{"compound": "amorphous Ga-Zn oxide (Ga:Zn = 1:5)", "system": "O atom (bonded to 4 Zn; 2.38 Å from the defect) at interstitial H (charge -1; as a hydroxyl; nearest metals Zn at 2.2 Å, Zn at 2.4 Å, Zn at 2.4 Å, Zn at 2.4 Å and Zn at 2.8 Å)", "method": "r2SCAN meta-GGA", "remark": "not checked against measurements; a learned potential made the glass; it may ionize in a larger cell; metals trap two of the electrons, and in HSE06 such forms are almost never as stable as charge +1; includes a lasting rearrangement of the glass; without the cell's charged background, about 0.2 eV higher per unit of positive charge; with the core hole its sign may differ", "initial-state oxygen 1s core-electron binding energy minus its mean value in the film without defects [eV]": -0.19, "ΔE_B(O 1s, initial state) with respect to the same site in the defect-free cell [eV]": -0.10}
{"compound": "amorphous In-Zn-O with In:Zn = 1:1", "system": "O atom (bonded to 1 In and 3 Zn; 2.92 Å from the defect) at an O vacancy holding one H (charge -1; as H on metal; the missing O was bonded to 1 In and 3 Zn; nearest metals Zn at 2.2 Å, Zn at 2.2 Å, Zn at 2.2 Å, In at 2.3 Å and Zn at 2.7 Å)", "method": "r2SCAN meta-GGA", "remark": "not checked against measurements; a learned potential made the glass; it may ionize in a larger cell; metals trap two of the electrons, and in HSE06 such forms are almost never as stable as charge +1; without the cell's charged background, about 0.2 eV higher per unit of positive charge; with the core hole its sign may differ", "initial-state oxygen 1s core-electron binding energy minus its mean value in the film without defects [eV]": -0.05, "ΔE_B(O 1s, initial state) with respect to the same site in the defect-free cell [eV]": 0.24}
{"compound": "amorphous In-Ga oxide (In:Ga = 2:1)", "system": "O atom (bonded to 1 In and 2 Ga; 2.90 Å from the defect) at an O vacancy holding one H (charge -1; as H on metal; the missing O was bonded to 1 In and 2 Ga; nearest metals Ga at 1.8 Å, Ga at 2.0 Å, In at 2.4 Å, Ga at 2.8 Å and In at 3.1 Å)", "method": "r2SCAN meta-GGA", "remark": "not checked against measurements; a learned potential made the glass; it may ionize in a larger cell; metals trap two of the electrons, and in HSE06 such forms are almost never as stable as charge +1; without the cell's charged background, about 0.2 eV higher per unit of positive charge; with the core hole its sign may differ", "initial-state oxygen 1s core-electron binding energy minus its mean value in the film without defects [eV]": -0.33, "ΔE_B(O 1s, initial state) with respect to the same site in the defect-free cell [eV]": 0.01}
{"compound": "amorphous Ga2O3", "system": "O atom (bonded to 3 Ga; 3.61 Å from the defect) (the higher in shift of 2 such) at interstitial H (charge -1; as a hydroxyl; nearest metals Ga at 2.3 Å, Ga at 2.5 Å, Ga at 2.7 Å, Ga at 2.8 Å and Ga at 3.0 Å)", "method": "r2SCAN meta-GGA", "remark": "not checked against measurements; a learned potential made the glass; metals trap two of the electrons; includes a lasting rearrangement of the glass; without the cell's charged background, about 0.2 eV higher per unit of positive charge; with the core hole its sign may differ", "initial-state oxygen 1s core-electron binding energy minus its mean value in the film without defects [eV]": -0.15, "ΔE_B(O 1s, initial state) with respect to the same site in the defect-free cell [eV]": 0.19}
{"compound": "amorphous indium gallium zinc oxide with an atomic ratio of In:Ga:Zn = 2:1:3", "system": "O atom (bonded to 1 In, 1 Ga and 2 Zn; 2.76 Å from the defect) at an O vacancy (charge 0; the missing O was bonded to 2 In and 1 Zn; nearest metals Zn at 1.3 Å, In at 2.1 Å, In at 2.2 Å, Ga at 2.9 Å and Ga at 3.0 Å)", "method": "r2SCAN meta-GGA", "remark": "not checked against measurements; a learned potential made the glass; with the core hole its sign may differ", "initial-state oxygen 1s core-electron binding energy minus its mean value in the film without defects [eV]": 0.47, "ΔE_B(O 1s, initial state) with respect to the same site in the defect-free cell [eV]": 0.10}
{"compound": "amorphous indium gallium zinc oxide with an atomic ratio of In:Ga:Zn = 1:4:1", "system": "O atom (neighbours Ga at 1.81 Å (which has 4 O), Zn at 1.99 Å (4 O), In at 2.26 Å (5 O); 2.53 Å from the defect) at an O vacancy holding two H (charge 0; as two H on metals; the missing O was bonded to 1 In, 1 Ga and 1 Zn; nearest metals Zn at 2.1 Å, Ga at 2.2 Å, In at 2.6 Å, Ga at 2.8 Å and Zn at 3.1 Å)", "method": "r2SCAN meta-GGA", "remark": "not checked against measurements; a learned potential made the glass; with the core hole its sign may differ", "initial-state oxygen 1s core-electron binding energy minus its mean value in the film without defects [eV]": -0.50, "ΔE_B(O 1s, initial state) with respect to the same site in the defect-free cell [eV]": -0.49}
{"compound": "amorphous indium gallium zinc oxide with an atomic ratio of In:Ga:Zn = 10:1:1", "system": "O atom (bonded to 3 In and 1 Zn; 2.76 Å from the defect) at interstitial H (charge -1; as H on metal; nearest metals In at 1.7 Å, Zn at 2.2 Å, Ga at 3.0 Å, In at 3.1 Å and In at 3.5 Å)", "method": "r2SCAN meta-GGA", "remark": "not checked against measurements; a learned potential made the glass; usually not the lowest form at this charge; includes a lasting rearrangement of the glass; without the cell's charged background, about 0.2 eV higher per unit of positive charge; with the core hole its sign may differ", "initial-state oxygen 1s core-electron binding energy minus its mean value in the film without defects [eV]": 0.28, "ΔE_B(O 1s, initial state) with respect to the same site in the defect-free cell [eV]": -0.06}
{"compound": "underdense amorphous InGaZnO₄ of density 5.53 g/cm³", "system": "O atom (bonded to 1 In, 1 Ga and 2 Zn; 3.14 Å from the defect) at an O vacancy with one H 2.7 Å away (charge -1; as H on metal; the missing O was bonded to 2 In and 1 Zn; the metals nearest to the vacant site are Zn at 1.7 Å, In at 1.7 Å, In at 2.3 Å, Zn at 3.2 Å and In at 3.3 Å)", "method": "r2SCAN meta-GGA", "remark": "not checked against measurements; a learned potential made the glass; metals trap two of the electrons, and in HSE06 such forms are almost never as stable as charge +1; without the cell's charged background, about 0.2 eV higher per unit of positive charge; with the core hole its sign may differ", "initial-state oxygen 1s core-electron binding energy minus its mean value in the film without defects [eV]": 0.08, "ΔE_B(O 1s, initial state) with respect to the same site in the defect-free cell [eV]": -0.12}
{"compound": "amorphous In-Ga-O with In:Ga = 1:2", "system": "O atom (bonded to 1 In and 2 Ga; 2.71 Å from the defect) at interstitial H (charge -1; as H on metal; nearest metals Ga at 1.7 Å, Ga at 1.9 Å, In at 3.3 Å, Ga at 3.4 Å and Ga at 3.4 Å)", "method": "r2SCAN meta-GGA", "remark": "not checked against measurements; a learned potential made the glass; usually not the lowest form at this charge; without the cell's charged background, about 0.2 eV higher per unit of positive charge; with the core hole its sign may differ", "initial-state oxygen 1s core-electron binding energy minus its mean value in the film without defects [eV]": -0.19, "ΔE_B(O 1s, initial state) with respect to the same site in the defect-free cell [eV]": -0.04}
{"compound": "amorphous indium gallium zinc oxide with an atomic ratio of In:Ga:Zn = 3:2:1", "system": "O atom (bonded to 1 Ga and 2 Zn; 2.86 Å from the defect) at interstitial H (charge -1; as H on metal; nearest metals In at 1.8 Å, Zn at 2.1 Å, Ga at 2.7 Å, Zn at 3.1 Å and Ga at 3.5 Å)", "method": "r2SCAN meta-GGA", "remark": "not checked against measurements; a learned potential made the glass; usually not the lowest form at this charge; without the cell's charged background, about 0.2 eV higher per unit of positive charge; with the core hole its sign may differ", "initial-state oxygen 1s core-electron binding energy minus its mean value in the film without defects [eV]": -0.49, "ΔE_B(O 1s, initial state) with respect to the same site in the defect-free cell [eV]": -0.03}
{"compound": "amorphous In-Ga oxide (In:Ga = 3:1)", "system": "O atom (bonded to 4 In; to 3 In without the defect; 3.75 Å from the defect) at interstitial H (charge -1; as a hydroxyl; nearest metals Ga at 2.4 Å, In at 2.4 Å, In at 2.5 Å, In at 2.7 Å and In at 3.5 Å)", "method": "r2SCAN meta-GGA", "remark": "not checked against measurements; a learned potential made the glass; metals trap two of the electrons, and in HSE06 such forms are almost never as stable as charge +1; includes a lasting rearrangement of the glass; without the cell's charged background, about 0.2 eV higher per unit of positive charge; with the core hole its sign may differ", "initial-state oxygen 1s core-electron binding energy minus its mean value in the film without defects [eV]": -0.20, "ΔE_B(O 1s, initial state) with respect to the same site in the defect-free cell [eV]": -0.02}
{"compound": "amorphous indium gallium zinc oxide with an atomic ratio of In:Ga:Zn = 1:3:2", "system": "O atom (bonded to 3 Ga; 3.04 Å from the defect) at an O vacancy (charge 0; the missing O was bonded to 2 Ga and 1 Zn; nearest metals Ga at 1.5 Å, Ga at 1.5 Å, Zn at 2.0 Å, Ga at 2.9 Å and Zn at 3.5 Å)", "method": "r2SCAN meta-GGA", "remark": "not checked against measurements; a learned potential made the glass; with the core hole its sign may differ", "initial-state oxygen 1s core-electron binding energy minus its mean value in the film without defects [eV]": 0.53, "ΔE_B(O 1s, initial state) with respect to the same site in the defect-free cell [eV]": -0.09}